Computed values

Crystal & System & Functional & E_vac − EF [eV] \\
\hline
ZnAgHf & (100) surface slab, ≈8-Å-thick layer with the outermost Ag substituted by Pd, indices in the ordered crystal's lattice basis & vdW-DF & 3.70 \\